| Formula | Space group | Case | Method | Remark | Result | observed |
|---|---|---|---|---|---|---|
| monoclinic C3 Cr2 Y2 | C2/m, No. 12 | (001) plane strained biaxially by -1% | PET-OMat-S (machine-learned potential) | - | strain energy per atom 1.950 meV atom⁻¹; average in-plane normal stress (+ tensile, − compressive) -2.449 GPa | - |
| ZnS | P3m1 | at 4 GPa | HSE | - | cell parameter a 3.775 angstrom; cell length c 67.83 angstrom; density 4.253 g/cm³; mean NN distance 2.312 angstrom; d_min(S–first shell) 2.311 angstrom; maximum first-shell bond length around sulfur 2.315 angstrom | ZnS (wurtzite, P63mc) at ambient pressure: density 4.09 g/cm³ (natural mineral) |
| VS2 | Pa-3 | spins parallel | LDA+U | - | magnetic moment per atom 1.0 μB/atom | - |
| tetragonal Li3 O4 V1 | I4/mmm, No. 139 | using the Li3NbO4 cell parameters | GGA-PBEsol | - | stiffness matrix element C44 96.06 GPa; νH 0.113; polycrystalline longitudinal sound velocity 7.223 km s⁻¹; S-wave velocity of the polycrystalline material 4.770 km s⁻¹; Debye temperature from elastic constants 751.4 K | - |
| PdCrO4 | Cmmm | spins parallel | GGA-PBEsol | - | density of electronic states g(E) within roughly 0.4 eV on either side of the Fermi level 0.442 states/eV per atom; spin polarisation near the Fermi level 30.03 %; maximum atom-resolved spin moment 1.477 μ_B | - |
| monoclinic Ge2 Se1 Sn2 Te3 | Pm, No. 6 | - | HSE | - | calculated band gap Eg 0.7 eV | - |
| BaAl2Ga2O7 | P63/m | - | r²SCAN+rVV10+SOC | - | hole effective mass mh* harmonically averaged over directions 2.250 mₑ | - |
| Ag2InSbSe4 | Cmme | - | SevenNet-0 (machine-learned potential) | - | enthalpy of formation -0.2 eV/atom | - |
| ZnHF | Pmn21 | on the lattice of MgHF | GW (G0W0@PBE) | - | photon energy at which the absorption coefficient reaches 10 μm⁻¹ 4.706 eV; reflectance at 589 nm 9.958 %; real refractive index (589 nm) 1.922; extinction coefficient k at 589 nm 0.000; real refractive index (193 nm) 1.391; extinction coefficient k at 193 nm 0.880 | - |
| Ti4InGaC2 | R-3m | - | GGA-PBEsol | - | density of electronic states g(E) within roughly 0.2 eV on either side of the Fermi level 0.350 states/eV per atom; G_Hill 98.89 GPa; modulus of elasticity (Hill average) 240.8 GPa; stiffness matrix element C11 311.2 GPa; stiffness matrix element C12 71.50 GPa; stiffness matrix element C13 63.35 GPa | - |
| orthorhombic S2 Sc1 Sr1 | Imma, No. 74 | C2/m ordered phase | MS2 | doubtful: it includes the strain energy of another functional's geometry | enthalpy of formation -2.0 eV/atom | - |
| triclinic C10H9N3 | P-1, No. 2 | - | r²SCAN+D3(BJ) | doubtful | electron effective mass m* 5.04 mₑ | - |